DFT results

PBE0-D3(BJ)//ωB97X-D3(BJ) gives the gas-phase electron-impact dissociative ionization e + RuCl3Br → RuCl2Br⁺ + Cl + 2e (remark: not checked against measurements; a ground state's spin is unsure) a thermodynamic energy threshold E_thr at 0 K of 11.78 eV.